DFT results

We ran HSE on Mo on Zn's site in ZnTe in F-43m and found that its distance from the Mo atom to its nearest neighbour, Te (charge +2) is 2.63 Å, its displacement of the Mo atom from the lattice site (charge +2) is 0.11 Å, its distance from the Mo atom to its nearest neighbour, Zn (charge -1) is 2.69 Å and its displacement of the Mo atom from the lattice site (charge -1) is 2.54 Å.